monoclinic PbRu3O8 in C2/m by GFN1-xTB (tight binding) -> volume 11.8 Å³ per atom
Pb2AlTaO6 in P4/mmm, +1% biaxial strain in the (001) plane by HSE06@PBE -> calculated minimum direct band gap 2.927 eV
diamond cubic Si by SCAN -> ν_VRH 0.212, hardness (Vickers, empirical estimate) 10.44 GPa, longitudinal sound speed in the polycrystalline material 9.001 km/s, S-wave velocity of the polycrystalline material 5.439 km/s, θD from elastic constants 659.9 K; vs experiment: Poisson's ratio 0.22 (diamond, single crystal), Vickers hardness 11.7 GPa (175 g load), longitudinal speed of sound 9.2 km/s, transverse speed of sound 5.5 km/s, Debye temperature 636 K (calorimetric, near 0 K, from T^3 law)
orthorhombic ordered Mg0.75Hg0.25F2 in Pmmm by PBEsol -> average ε∞ 2.317